Computed values

C15 Rh2Y(100), a half-occupied layer of Y termination above 2 Rh
functional: r²SCAN
isotropic surface stress f (tensile positive): 1.7 N/m

Ge2SbS3(001) (space group P21/m, monoclinic), Ge termination above S
functional: r2SCAN+rVV10
work function φ: 4.70 eV